First-principles data

Calculations on triclinic Nb14ZnLi12O42 [P1, no. 1] with DD-r2SCANH with spin-orbit coupling yield a calculated band gap of 5.56 eV.